When Hg4CdSe5 (I-4m2) (temperature: 300) is calculated with hybrid DFT (HSE06) (remark: without scattering by electrons), the κ<sub>L</sub> along the highest-κ<sub>L</sub> direction (BTE, HSE06, 300 K) is 1.30 W/(m·K), the mean lattice contribution to the thermal conductivity at room temperature with all elements monoisotopic (Boltzmann equation, HSE06) is 1.24 W/(m·K), the κ<sub>L</sub> along a at room temperature (HSE06, BTE) is 1.30 W/(m·K), the BTE-calculated LTC along the b axis at room temperature using HSE06 is 1.30 W/(m·K) and the κ<sub>L</sub> along c at room temperature (HSE06, phonon BTE) is 1.10 W/(m·K).
When Y<sub>2</sub>O<sub>2</sub>(O<sub>2</sub>) (C2/m, #12) is calculated with hybrid DFT (HSE06), the κ<sub>L</sub> along the highest-κ<sub>L</sub> direction (BTE, HSE06, 300 K) is 17.86 W/(m·K).